Task: estimate the r2SCAN+U result for Ac2NiOsO8 (P-1).
Answer: dNN(Os–O) 1.82 Å, dNN(Ni–O) 1.86 Å and dNN(Ac–O) 2.49 Å

Task: estimate the r2SCAN+rVV10 result for Tl4YNp3S8 (R-3m).
Answer: dNN(Y–S) 2.76 Å, dNN(Np–S) 2.80 Å and dNN(Tl–S) 3.22 Å